Calculations on the (110) surface of MgAgSn (space group F-43m) (13.7 Å film) with DFT (PBEsol) yield a density of states within about 0.2 eV of the Fermi level of 0.482 states/eV per atom. Calculations on FePt5 (space group P4/mmm) with r2SCAN meta-GGA yield a density of states within about 0.2 eV of the Fermi level of 1.083 states/eV per atom, a spin polarisation near the Fermi level of -26.40 % and a largest spin moment on one atom of 3.362 μB.